Computed values

monoclinic KSbO2 [C2/c], holes; r²SCAN + SOC; S at carrier concentration 1e+18 cm⁻³ and T = 300 K 678 uV/K; S at carrier concentration 1e+19 cm⁻³ and T = 300 K 480 uV/K; S at carrier concentration 1e+20 cm⁻³ and T = 300 K 284 uV/K; S at carrier concentration 1e+21 cm⁻³ and T = 300 K 113 uV/K
tetragonal ordered Sr0.75Ca0.25F2 [I4/mmm], electrons; HSE06 + SOC; S at carrier concentration 1e+18 cm⁻³ and T = 300 K -413 uV/K; S at carrier concentration 1e+19 cm⁻³ and T = 300 K -222 uV/K; S at carrier concentration 1e+20 cm⁻³ and T = 300 K -73 uV/K